Simulation summary

r²SCAN gives SnCaSr in Pnma (remark: no self-trapped carrier was found) a hole self-trapping energy of 0.00 eV.
r²SCAN+rVV10 gives InBiS3 in P2_1/m (remark: no self-trapped carrier was found) a hole self-trapping energy of 0.00 eV.
r²SCAN+rVV10 gives Ag2BeSiTe4 in I-4 (remark: no self-trapped carrier was found) a hole self-trapping energy of 0.00 eV.
r²SCAN+rVV10 gives MgBeSn2P4 in I-4 (remark: no self-trapped carrier was found) a hole self-trapping energy of 0.00 eV.
r²SCAN+rVV10 gives Rb4SeS in P4/mmm a hole self-trapping energy of 0.238 eV and an ε_STH − ε_VBM of 0.68 eV.
r²SCAN gives VMg2N3 in Cmc2_1 (remark: no self-trapped carrier was found) a hole self-trapping energy of 0.00 eV.
r²SCAN predicts that Zn2Si2As3P in C2 (remark: no self-trapped carrier was found) has a hole self-trapping energy of 0.00 eV.
r²SCAN gives VCu2KS4 in Ama2 (remark: no self-trapped carrier was found) a hole self-trapping energy of 0.00 eV.